Computed values

- La3CuO2S3 in Pnma, (100) surface, ending in S over LaO: r2SCAN meta-GGA specific surface energy 0.91 J m-2
- MoBiS in C2/m: r2SCAN+rVV10 N(E_F) with SOC 0.27 per eV per atom
- CuYbSi(0001) surface in P6_3/mmc, top layer half a layer of Yb, then CuSi: r2SCAN meta-GGA local magnetic moment of the topmost Yb atoms 0.03 μ_B
- SnYF7(10-1) surface in P2_1/c, top layer YF2, then 3 F: r2SCAN meta-GGA filled surface-state position with respect to the VB maximum 1.25 eV, direction-averaged surface stress (tensile positive) 0.2 N/m
- hauerite (MnS2) in Pa-3, neutral S vacancy, S-rich: r2SCAN meta-GGA defect formation energy without geometry optimisation 1.72 eV, change in total magnetic moment 0.0 μ_B
- silver metaniobate(210) surface in Pm-3m, top layer half a layer of AgO, then NbO2, from the bulk band edges: r2SCAN meta-GGA E_vac − E_CBM 4.48 eV
- Lu0.25Gd1.75O3 in Ia-3, random alloy: r2SCAN meta-GGA mixing enthalpy ΔH_mix 3.8 meV per atom, regular-solution interaction parameter 0.086 eV per shared site, net spin magnetic moment per atom 0.00 μ_B/atom, crystal density 7.86 g/cc, excess volume relative to Vegard's law 0.0 %
- Mg2BrCl3 in R-3m, O on Br's site: r2SCAN+rVV10 with HSE06 band edges (0/+) level relative to the valence band maximum 0.83 eV, (0/+) level's depth below the conduction band minimum 5.69 eV, (−/0) level relative to the valence band maximum 1.97 eV, (−/0) level's depth below the conduction band minimum 4.55 eV
- post-perovskite PtCaO3(001) surface, top layer O, then Pt, from the bulk band edges: r2SCAN meta-GGA E_vac − E_CBM 5.03 eV
- Al2MnTe4(101) surface in I-42m, top layer Te, then Al, from the bulk band edges: HSE06 hybrid DFT ionization energy 6.08 eV
- Ag2MgFeF7 in Imma, (110) surface, ending in half a plane of F over F and F, from the bulk band edges: r2SCAN+U ionization energy 6.72 eV
- AlCo2Si2 in P-3m1, dilute limit of Rh doping: r2SCAN meta-GGA (remark: it replaces Co) solution energy referenced to the solute chemical potential at saturation 0.84 eV, ΔV 6.3 Å³ per solute atom
- In2TeS2 in I4_1md, neutral vacant In site, In-rich: r2SCAN+rVV10 defect formation energy without geometry optimisation 5.25 eV, change in total magnetic moment 1 μ_B
- GaMg2CuS4 in I-42m, F substitutional on S: r2SCAN with HSE06 band edges full width at half maximum of the emission band at 300 K for hole capture at charge 0 0.50 eV
- yttrium monoaluminate perovskite, vacant O site, site 4c at 0.48 0.25 0.58, in the growth that favours it most: r2SCAN with HSE06 band edges (remark: further charges may be stable) formation energy (E_F = E_g/2) 0.98 eV
- Bi2Ti in Fddd, dilute limit of Sn doping: r2SCAN meta-GGA (remark: it replaces Bi; with a chemical potential of 0.0 eV for the replaced atom) heat of solution ΔH_sol from the pure element -0.23 eV